crystal	symmetry	case	method	two-signed S(900 K) [μV K⁻¹]
ordered SnTe0.25Se1.75	R3m	temperature: 900, bands: hse06, doping: 19	Boltzmann transport in two models of scattering (r2SCAN's bands fitted to HSE06's, with spin-orbit coupling)	-159
TlBiS4	Pcca	temperature: 900, bands: hse06, doping: 19	Boltzmann transport in two models of scattering (r2SCAN's bands fitted to HSE06's, with spin-orbit coupling)	-14